crystal & symmetry & system & method & NH$_{3}$ adsorption energy (HSE06+D4) [eV] \\
\hline
InGaTe$_{3}$ (010) surface & Cc & - & the study of adsorption in HSE06+D4 (starting from r2SCAN+rVV10's structures) & -1.28 \\
ZnBe$_{3}$Te$_{4}$ (102) surface & I$\bar{4}$2m & slab: large & the study of adsorption in HSE06+D4 (starting from r2SCAN+rVV10's structures) & -1.72 \\